Calculated properties

formula	case	method	remark	result
the gas-phase dissociative electron attachment e⁻ + Zr(OiPr)4 → Zr(OiPr)3 + OiPr⁻	-	B2GP-PLYP-D3(BJ)//ωB97X-D3(BJ)	not checked against measurements	thermochemical onset at 0 K 3.28 eV
amorphous InGaZnO4	O atom (bonded to 1 In and 2 Ga; 3.51 Å from the defect) at interstitial H (charge -1; as a hydroxyl; nearest metals Ga at 2.6 Å, Zn at 2.6 Å, Zn at 2.7 Å, In at 3.0 Å and Ga at 3.2 Å)	HSE06 on r2SCAN geometries	such values missed their lab check; a learned potential made the glass; it may ionize in a larger cell; metals trap two of the electrons, and in HSE06 such forms are almost never as stable as charge +1; includes a lasting rearrangement of the glass	¹⁷O quadrupolar coupling constant C_Q 5.24 MHz